Ga3In2AsSb4 (space group Imm2, orthorhombic), neutral vacant In site (next to 2 As and 2 Sb), cell size N_atoms = 30; DFT-HSE06; theoretical ε(lowest unoccupied) − ε(highest occupied) 0.000 eV
Hf3Al2Sr3O12 (space group R3, rhombohedral), neutral vacant O site (site 1 of 4), cell size N_atoms = 40; evGW0@r2SCAN; theoretical ε(lowest unoccupied) − ε(highest occupied) 3.880 eV
HgCd2Te3 (space group P-4m2, tetragonal), neutral Te-on-Hg antisite defect, cell size N_atoms = 24; optB88-vdW; theoretical ε(lowest unoccupied) − ε(highest occupied) 0.186 eV
ZnHgMgS3 (space group P3m1, trigonal), Sb dopant on a Hg site (site 2 of 2), on 1 of 6 sublattice sites; r2SCAN0; theoretical ε(lowest unoccupied) − ε(highest occupied) 0.000 eV
Zr2Hf3S9Se (space group P3m1, trigonal), neutral vacant S site (site 8 of 9), cell size N_atoms = 45; r2SCAN+rVV10; theoretical ε(lowest unoccupied) − ε(highest occupied) 0.000 eV
SnCd7S2Se6 (space group P1, triclinic), neutral vacant S site (next to 4 Cd and 2 Sn), cell size N_atoms = 32; DFT-HSE06; theoretical ε(lowest unoccupied) − ε(highest occupied) 0.000 eV
InAlSe2 (space group R3m); DFT-HSE06; theoretical ε(lowest unoccupied) − ε(highest occupied) 0.105 eV
orthorhombic silicon(IV) selenide, Pd dopant on a Si site, on 1 of 16 sublattice sites; evGW0@r2SCAN; theoretical ε(lowest unoccupied) − ε(highest occupied) 2.057 eV
AlLiCs2Cl6 (space group P-3m1, trigonal), Sn dopant on an Al site, doped with 16.7% tin; r2SCAN50; theoretical ε(lowest unoccupied) − ε(highest occupied) 3.538 eV; total spin magnetic moment of the cell 1 Bohr magnetons; highest spin moment of any atom 0.339 Bohr magnetons
strontium tetraborate (SrB4O7) (space group Pmn21, orthorhombic), H dopant on an O site (site 3 of 4), on 1 of 28 sublattice sites; DD-r2SCANH; theoretical ε(lowest unoccupied) − ε(highest occupied) 4.689 eV; total spin magnetic moment of the cell 1 Bohr magnetons; highest spin moment of any atom 0.191 Bohr magnetons
Ga3Al3As2Sb4 (space group P3m1), Sn substituting for Ga (site 2 of 3), 1 in 12; DFT-r2SCAN; theoretical ε(lowest unoccupied) − ε(highest occupied) 0.000 eV
Ba9Ge4O (space group C2/m, monoclinic); DFT-PBEsol; theoretical ε(lowest unoccupied) − ε(highest occupied) 0.055 eV
PtFr2Cl6 (space group Fm-3m, cubic), Se dopant on a Cl site, on 1 of 24 sublattice sites; HSE03; theoretical ε(lowest unoccupied) − ε(highest occupied) 1.259 eV; total spin magnetic moment of the cell 1 Bohr magnetons; highest spin moment of any atom 0.548 Bohr magnetons
α-tellurium(IV) oxide, P dopant on an O site, doped with 3.12% phosphorus; DFT-HSE06; theoretical ε(lowest unoccupied) − ε(highest occupied) 1.561 eV; total spin magnetic moment of the cell 1 Bohr magnetons; highest spin moment of any atom 0.499 Bohr magnetons
ferrous dititanate (FeTi2O5) (space group Cmcm, orthorhombic), N dopant on an O site (next to 1 Fe and 3 Ti), on 1 of 30 sublattice sites; HISS; theoretical ε(lowest unoccupied) − ε(highest occupied) 0.458 eV; total spin magnetic moment of the cell 25 Bohr magnetons; highest spin moment of any atom 3.910 Bohr magnetons
Sn5Ge2Si5 (space group P1, triclinic), Pb dopant on a Sn site (site 1 of 5), on 1 of 10 sublattice sites; DFT-HSE06; theoretical ε(lowest unoccupied) − ε(highest occupied) 0.000 eV